* HfNbPtS6 (space group P3m1, #156), -1% uniaxial strain parallel to [11-20]: SCAN+rVV10 R(589 nm) 36.61 %, n(589 nm) 3.784, optical constant k at λ = 589 nm 0.996, n(193 nm) 2.302, optical constant k at λ = 193 nm 1.737
* YSc2Hf3N6 (space group C2/m, #12): r²SCAN minimum first-shell distance around N 2.199 Å, d_max from N to its first coordination shell 2.365 Å
* Zn2Hg2SSe3 (space group P3m1, #156): GGA-PBEsol (remark: without LO-TO splitting) maximum zone-center phonon frequency (no LO-TO splitting) 304 1/cm
* Mg5CrNi2O8 (space group P4/mmm, #123): MS-B86bl average DOS within approximately ±0.4 eV of the Fermi level 0.157 states/eV per atom, degree of spin polarisation around EF -53.72 %, highest spin moment of any atom 3.417 μB